DFT results

- Li4AuCuSb2 (space group R3m): optB88-vdW (remark: doubtful: it includes the strain energy of another functional's geometry) ΔE$_{f}$ -0.49 eV per atom
- As1 Ga3 Sb2 (space group #156), phosphorus dopant on an antimony site (PSb) (site 2 of 2), on 1 of 8 sublattice sites: PBEsol substitutional energy -0.39 eV
- δ-TiN, (0 0 1)-oriented surface, film 6.3 angstroms in thickness: PBEsol N(E) within ~0.2 eV of E$_{F}$ 0.386 states/eV per atom
- Ag1 Li1, (001)-cut slab, roughly 9 angstroms thick: PBE WF 3.31 eV
- Cd1 S6 Zn5 (space group #156), neutral zinc vacancy (VZn) (site 3 of 5), 36-atom supercell: PBE (remark: doubtful: the moment doesn't fit the electron count, so bands are partly filled on this k-mesh) net spin magnetisation per cell 0.684 μB, highest spin moment of any atom 0.062 μB
- S2 Se1 Te3 Zn6 (space group #115): PBE+D3 (remark: doubtful: it includes the strain energy of another functional's geometry) ΔE$_{f}$ -0.58 eV per atom
- MoAsBr (space group R3m), sheet, 2 layers: LDA (remark: doubtful) WF 5.91 eV
- Pt1 Sn1 Te4 (space group #10), bismuth dopant on a tin site (BiSn), on 1 of 4 sublattice sites: PBE+D3(BJ) N(E) within ~0.4 eV of E$_{F}$ 0.423 states/eV per atom
- Ba2 O4 Ti1 (space group #139): PBE cell parameter a 4.049 Å, c lattice constant 13.48 Å
- Al3 As1 N1 P1 (space group #156): PET-OMAD-S+D3(BJ) (machine-learned potential) min. optical phonon freq. at Γ (imag. as negative) 73.39 cm^-1
- Ge2 Si1 (space group #119), (1 0 0)-oriented surface, d$_{slab}$ = 8.0 Å, hydrogen termination: vdW-DF2 (remark: doubtful: it includes the strain energy of another functional's geometry) surface energy referenced to the bulk and molecular H$_{2}$ 0.205 J/m^2
- ordered SbTa$_{0.5}$Nb$_{0.5}$S$_{4}$, two-dimensional structure: HSE06 (remark: doubtful: it includes the strain energy of another functional's geometry) mixing energy relative to isostructural SbNbS$_{4}$ and SbTaS$_{4}$ sheets 0.381 meV/atom